Computed values

c-boron nitride, Ga_B, uncharged; r2SCAN meta-GGA; nearest-neighbor Ga–N distance (4 N atoms) 1.79 Å; force constant k of the Ga–N stretch (4 nearest N atoms) 21.9 eV/Å²
β-trisilicon tetranitride, Ga_Si, q = -1; HSE06 hybrid DFT (remark: its small supercell probably lowers the symmetry); nearest-neighbor Ga–N distance (4 N atoms) 1.87 Å; force constant k of the Ga–N stretch (4 nearest N atoms) 12.3 eV/Å²